Crystal	Symmetry	Theory	Wavelength of the reflectance dip [nm]	Reflectance at the dip minimum [%]
La2PdSi3	Fmmm	r²SCAN	440	43
YMgNi$_4$Sn$_2$	R$\bar{3}$m	r²SCAN	410	37
BaSr$_2$Ag$_3$	P4/mmm	r²SCAN	700	33
NbBS	R$\bar{3}$m	r²SCAN+rVV10	730	37
BaMgAu$_2$Ga	I$\bar{4}$m2	r²SCAN	470	45
Y$_3$NiAl$_3$Ge$_2$	P$\bar{6}$2m	r²SCAN	600	46
LaRhPb	P$\bar{6}$2m	r²SCAN	420	46
RhSn4	Ccce	r²SCAN	740	59
La$_4$GePS$_2$	P2/m	r²SCAN+rVV10	600	26
Hf$_2$Ir$_5$Ge	Pbam	r²SCAN	620	51
ordered AuSn$_{0.5}$Ge$_{0.5}$	R$\bar{3}$m	r²SCAN	600	79
CaY$_2$Ir$_2$	P4/mbm	r²SCAN	520	46
ZrVAl	P4mm	r²SCAN	440	53
AlTa$_6$C$_3$S$_6$	C2/m	r²SCAN	610	32
MgSnP	C2/m	r²SCAN+rVV10	520	29
YPt$_3$O$_6$	Cmmm	r²SCAN	510	26
Ti$_3$SnB	Pm$\bar{3}$m	r²SCAN	560	44
Sc$_2$Cu$_3$Ag	P4mm	r²SCAN	680	44
Zr$_2$VNi	P4/mmm	r²SCAN	460	45
CuAu$_{12}$Zn$_3$	P4/mmm	r²SCAN	520	41
Ba$_6$Ag$_2$Zn	Fmmm	r²SCAN+rVV10	480	37
Ca$_5$Au$_4$Ga	P4/mmm	r²SCAN	410	39
LaMg2Sn2	I4/mmm	r²SCAN	560	49
V6Zn2C	P-62m	r²SCAN	510	54